Simulation summary

compound  method  remark  result
O adsorbed on monolayer Mo on Ag(111)  r²SCAN (VASP, four layers)  -  O adatom adsorption energy (1/4 ML) -4.83 eV; work-function change Δφ at 1/4 monolayer -0.57 eV
oxygen on the (111) face of rhodium after a 30-langmuir dose of O2 at 200 K  kinetic Monte Carlo on r²SCAN (VASP)  -  oxygen coverage 0.39 ML
Ga for Ge in the film (site 17, with 5 Ti, 1 Ge and 3 Si as neighbours) at a contact of amorphous Ti0.50(Si,Ge)0.50 on Si0.5Ge0.5, wide sample 3  r2SCAN  -  ΔV on dopant incorporation 0.285 Å^3; residual energy after dopant removal 0.00036 eV; magnitude of the irreversible volume change left after dopant removal 0.30 Å^3
Sb substituting for Si in atomic layer 2 of the interface between amorphous Ti0.50Si0.50 and Si (site 4, coordinated by 3 Ti and 2 Si, sample 11)  HSE06 (our DFT code, unrelaxed, k points: 2, spin: True, spin orbit: False)  -  segregation energy with respect to a bulk site -2.01 eV; electron barrier height shift -0.104 eV
Σ5(310) grain boundary in tungsten with nitrogen segregated to interstitial site 1  r²SCAN (our DFT code, on a learned potential's structure, mesh ang: 32)  -  E_seg per defect -1.77 eV; grain boundary energy (GBE) 0.64 J/m^2
Cu Σ7(123) GB with one vacancy at the expanded site and one at the compressed site  r2SCAN  -  E_seg per defect -1.16 eV; grain boundary energy (GBE) 0.98 J/m^2; GB excess volume 0.268 Å; grain boundary specific resistivity 0.156 fΩ m²
a Σ5(310) grain boundary in Mo with C in hole 1 and C in hole 3 and S for its roomy atom, in a 3-fold cell  r2SCAN  -  GB excess volume 0.725 Å; grain boundary specific resistivity 1.098 fΩ m²
a Σ3(111) grain boundary in Cu with C in hole 1, in a 5-fold cell  r²SCAN (CP2K, on a learned potential's structure, mesh ang: 28, transmission mesh ang: 130)  -  grain boundary specific resistivity 0.407 fΩ m²
a-Ti0.50(Si,Ge)0.50/Si0.5Ge0.5 contact sample 13 with C incorporated on Ge site 3 (layer 1, neighbouring atoms: 3 Ti, 1 Ge, 1 Si)  HSE06 + spin-orbit coupling  -  segregation energy with respect to a bulk site -0.17 eV; electron barrier height shift 0.196 eV
Σ5(210) grain boundary in molybdenum with sulfur segregated to interstitial site 1  LDA (Quantum ESPRESSO, on a learned potential's structure, mesh ang: 31)  -  E_seg per defect -2.50 eV; grain boundary energy (GBE) 0.34 J/m^2
a-Ti0.33(Si,Ge)0.67/Si0.5Ge0.5 contact sample 2 with As incorporated on Ge site 4 (layer 1, neighbouring atoms: 2 Ti, 2 Ge, 1 Si)  r2SCAN  -  ΔV on dopant incorporation 1.07 Å^3; residual energy after dopant removal -7e-05 eV; magnitude of the irreversible volume change left after dopant removal 0.11 Å^3
O* on +2%-strained Al_ML/Mo/Al(111)  HSE06 (our DFT code, free layers: 4, k points: 18, layers: 7, vacuum ang: 20)  -  O adatom adsorption energy (1/4 ML) -4.26 eV; work-function change Δφ at 1/4 monolayer -0.04 eV
sample 14 of the contact of amorphous Ti0.50Si0.50 on silicon with Si replaced by P at plane 4, site 4 (4 Si neighbours)  HSE06 + spin-orbit coupling  -  segregation energy with respect to a bulk site -0.39 eV; electron barrier height shift -0.519 eV
C hopping along Si⁰-Si³⁺-O at a Si(110)/SiO2 interface, model A (entry 62: Si-Si 2.34 Å, Si-O-Si 150°) at -3.5% strain  r²SCAN (VASP, relaxed, force limit: 0.03)  -  migration energy barrier 3.80 eV
aluminum replacing silicon at site 1 (surrounded by 2 Ge and 2 Si) in atomic layer 4 of sample 14 of an amorphous Ti0.50(Si,Ge)0.50 contact on Si0.5Ge0.5  HSE06 + spin-orbit coupling  -  segregation energy with respect to a bulk site -0.4 eV; electron barrier height shift 0.748 eV
O-Si⁴⁺-O pathway for silicon migration around site 30 in glassy SiO2 (model A, θ(Si-O-Si) = 127° and 132°)  r²SCAN (CP2K, relaxed, arrangements: 3)  -  net energy change on hopping 1.25 eV
As migration along Si³⁺–O–Si⁴⁺ in a-SiO2 with an O vacancy under -0.1% strain (across bridge 1, Si–O–Si angle 115°)  HSE06 (VASP, on relaxed structures, mesh: 1, repeats: 2x2x1, spin orbit: False)  -  energy of formation relative to the atom in the silicon crystal 2.51 eV
oxygen on the (0001) face of rhenium after a 3-langmuir dose of O2 at 200 K  the mean of r²SCAN and BEEF-vdW  a saddle wasn't confirmed  E_ad of the most recently adsorbed O atoms -3.14 eV; adsorption energy averaged over all adsorbed O atoms -3.34 eV
O adsorbed on monolayer Ir on Rh(111)  the mean of r²SCAN and BEEF-vdW  -  O adatom adsorption energy (1/4 ML) -1.56 eV; layer inversion energy for the two outermost layers under adsorbed oxygen -0.23 eV per atom
boron diffusion via Si⁰-Si³⁺-O in Si(110)/SiO2 interface model E (entry 2, d(Si-Si) = 2.30 Å, ∠Si-O-Si = 121°) with a net charge of +1  HSE06  -  E_f (relative to the atom in c-Si and the same-charge host) 1.29 eV; net energy change on hopping 0.300 eV; migration energy barrier 1.85 eV
O* on +0.5%-strained Ag_ML/Au/Ag(111)  the mean of r²SCAN and BEEF-vdW  -  O adatom adsorption energy (1/4 ML) -0.48 eV; work-function change Δφ at 1/4 monolayer 1.06 eV; layer inversion energy for the two outermost layers under adsorbed oxygen 0.13 eV per atom
oxygen on +3%-strained W_ML/Pt(111)  the mean of r²SCAN and BEEF-vdW  -  O adatom adsorption energy (1/4 ML) -4.38 eV; ω_⊥ of adsorbed O at θ = 1/4 ML 504 cm^-1; layer inversion energy for the two outermost layers under adsorbed oxygen 0.85 eV per atom
oxygen on the (0001) face of cobalt after a 30-langmuir dose of O2 at 200 K  BEEF-vdW (VASP)  -  E_ad of the most recently adsorbed O atoms -2.04 eV; adsorption energy averaged over all adsorbed O atoms -2.27 eV
Mo Σ11(332) with C_Mo at the tight GB site  r²SCAN (CP2K, on a learned potential's structure, mesh ang: 28, transmission mesh ang: 130)  -  grain boundary specific resistivity 0.786 fΩ m²
Si²⁺–NH–Si⁴⁺ jump of P at a rough SiO2/Si(001) interface with NH on the O site (across 6, 132° Si–O–Si bond angle)  HSE06 (CP2K, on relaxed structures, mesh: 1)  -  migration energy barrier 1.63 eV
Cu Σ17(223) GB with S substituted for Cu at the loose site  PET-MAD (a learned potential, grain ang: 18, relaxed ang: 12)  -  E_seg per defect 0.0700 eV; GB excess volume 0.775 Å
B substituting for Si on the film side of the interface between Si and amorphous Ti0.50Si0.50 (sample 7, site 11, coordinated by 7 Ti and 2 Si)  r2SCAN  -  ΔV on dopant incorporation -7.97 Å^3; residual energy after dopant removal 0.00094 eV; magnitude of the irreversible volume change left after dopant removal 0.047 Å^3
a (31-40) grain boundary in Ru  r²SCAN (VASP, on a learned potential's structure, cutoff ev: 450, mesh ang: 34, semicore: True)  -  grain boundary energy (GBE) 1.968 J/m^2
As substituting for Si on the film side of the interface between Si and amorphous Ti0.50Si0.50 (sample 1, site 8, coordinated by 7 Ti and 1 Si)  a tunnelling model on HSE06 + spin-orbit coupling  -  log10 of the specific contact resistance in Ω cm² -9.26
sample 4 of the contact of amorphous Ni0.50Si0.50 on silicon with Si replaced by Ga at plane 2, site 3 (4 Si neighbours)  r²SCAN (our DFT code, unrelaxed, k points: 4)  -  segregation energy with respect to a bulk site -0.18 eV; electron barrier height shift 0.187 eV
sample 2 of the contact of amorphous Mo0.33Si0.67 on silicon with Si replaced by Sb at plane 3, site 1 (4 Si neighbours)  r2SCAN  -  ΔV on dopant incorporation 8.74 Å^3; residual energy after dopant removal 0.021 eV; magnitude of the irreversible volume change left after dopant removal 1.3 Å^3
GaCl + H3C–SiH3 insertion reaction  ωB97M-V (Psi4)  -  product energy relative to separated reactants 12.05 kJ mol⁻¹